Computed values

crystal; symmetry; system; method; remark; result
beta-silicon nitride; -; manganese on the silicon site, charge state -2, 5 unpaired electrons; DFT-PBEsol; its small supercell probably lowers the symmetry; "distance from Mn to N (the 2 nearest N) 1.95 Å; stretching force constant between Mn and N (the 2 nearest N) 10.6 eV/Å²; distance from Mn to N (the 3rd to 4th nearest N) 1.96 Å; stretching force constant between Mn and N (the 3rd to 4th nearest N) 9.5 eV/Å²"
Nd-doped wurtzite AlN with Nd on 8.33% of cation sites; -; cell and ions relaxed to zero stress, single Al44Nd4N48 SQS cell; r2SCAN+rVV10; this method missed its lab check; electromechanical coupling kt² 6.7 %
O at the (11-22)[1-100] symmetric tilt grain boundary of hcp Ru; -; 1 solute atom per 0.95 nm²; RPBE; only its sign in r2SCAN was checked against measurements; Rice-Wang change in the work of separation per solute atom (negative if embrittling) (solute left where the cleavage finds it) -3.74 eV
diamond cubic Si; Fd-3m; In on Si's site next to In on Si's site, charge -1, spin 1/2, about D3d symmetry, nucleus: Si with 3 Si at 2.33 to 2.34 Å and 1 In at 2.51 Å, 2.51 Å from the atom with the most spin, mean of 6 alike; r2SCAN on HSE06 geometries; the isotropic part lacks core polarization; "isotropic ²⁹Si hyperfine coupling a -7.20 MHz; axial ²⁹Si hyperfine coupling b (A∥ = a + 2b) -3.01 MHz"